Computed values

## rhombohedral ZnSrNBr (R3̄m, No. 166)
DFT-HSE06 results
calculated E_g: 2.37 eV

## Ga5N2As3 (R3m)
r2SCAN+SOC results
density of states N(E) averaged over approximately E_F ± 0.2 eV: 0.084 states/eV per atom